{"compound": "RbSrNbS4", "space_group": "P21/m", "method": "r²SCAN+rVV10", "m*h,b [m_e]": 0.59, "hole eff. mass (16° from [10−1]) [m_e]": 4.3, "mh* along [101] [m_e]": 12}
{"compound": "BaCeO8V2", "space_group": "P-3m1", "method": "r²SCAN shifted to the HSE06 gap", "optical absorption edge at 1 μm⁻¹ (direct transitions only) [eV]": 3.84, "calculated absorption edge offset above Eg [eV]": 0.16, "optical absorption edge at 10 μm⁻¹ (direct transitions only) [eV]": 3.95, "direct absorption coefficient at 589 nm [per μm]": 0.00, "ideal solar cell efficiency for a 0.5 μm thick absorber with direct absorption only [%]": 0.2}